First-principles data

CuSbTe (Pnma), Mn_{Cu} center, substituted fraction x = 1/8 by rVV10+U (remark: doubtful: the moment doesn't fit the electron count, so bands are partly filled on this k-mesh) -> net spin moment of the cell 4.922 μB, largest spin moment on one atom 4.608 μB
rhombohedral BaTiO3 (R3m), Ge_{O} center, substituted fraction x = 1/21 by PBEsol -> net spin moment of the cell 2 μB, largest spin moment on one atom 0.578 μB
Cs2Se2O5 (P1), Sb_{Se} center (6-fold site), substituted fraction x = 1/6 by MS0 -> net spin moment of the cell 1 μB, largest spin moment on one atom 0.310 μB
KAgF4 (I4/mcm), Cd_{Ag} center, substituted fraction x = 1/4 by r²SCAN -> net spin moment of the cell 1 μB, largest spin moment on one atom 0.233 μB
K7TaAs4 (Pmn21), V_{As} (q = 0) center (6-fold site), supercell of 24 atoms by revTPSS -> net spin moment of the cell 1 μB, largest spin moment on one atom 0.187 μB
Bi2S3 (P-1), V_{Bi} (q = 0) center (site 3 of 3), supercell of 30 atoms by r²SCAN (remark: doubtful) -> net spin moment of the cell 0.334 μB, largest spin moment on one atom 0.052 μB
Co2TeO3Cl2, Se_{O} center (site 2 of 2) in a sheet, substituted fraction x = 1/12 by PBEsol -> net spin moment of the cell 24 μB, largest spin moment on one atom 2.451 μB
CuBO2 (I-42d), Pb_{B} center, substituted fraction x = 1/10 by PBEsol+U -> net spin moment of the cell 1 μB, largest spin moment on one atom 0.372 μB
Ru2Ge3 (P-4c2), Fe_{Ge} center (5-fold site), substituted fraction x = 1/24 by vdW-DF-cx (remark: doubtful: the moment doesn't fit the electron count, so bands are partly filled on this k-mesh) -> net spin moment of the cell 4.229 μB, largest spin moment on one atom 3.145 μB
InAl5AsSb5 (P3m1), Pb_{Al} center (site 1 of 5), substituted fraction x = 1/20 by r²SCAN (remark: doubtful: the moment doesn't fit the electron count, so bands are partly filled on this k-mesh) -> net spin moment of the cell 0.556 μB, largest spin moment on one atom 0.056 μB
Cs2CaSe2 (C2/c), As_{Se} center, substituted fraction x = 1/12 by WC -> net spin moment of the cell 1 μB, largest spin moment on one atom 0.256 μB
Li2RhO2F (P-3m1), V_{F} (q = 0) center, supercell of 54 atoms by r²SCAN+rVV10 -> net spin moment of the cell 1 μB, largest spin moment on one atom 0.094 μB
Ge5Si5C2 (P3m1), neutral Si vacancy (next to 3 C and 1 Ge), 36-atom cell by PBEsol (remark: doubtful: the moment doesn't fit the electron count, so bands are partly filled on this k-mesh) -> net spin moment of the cell 0.873 μB, largest spin moment on one atom 0.061 μB
KTaO3 (C2/m), V_{O} (q = 0) center (site 2 of 3), supercell of 30 atoms by r²SCAN -> net spin moment of the cell 2 μB
Rb2As2SSe3 (P1), Pb_{As} center (site 1 of 2), substituted fraction x = 1/8 by PBEsol -> net spin moment of the cell 1 μB, largest spin moment on one atom 0.181 μB
Cs2AcYS4 (P2/m), Br_{S} center (next to 2 Ac and 1 Y), substituted fraction x = 1/16 by PBEsol (remark: doubtful) -> net spin moment of the cell 0.315 μB, largest spin moment on one atom 0.013 μB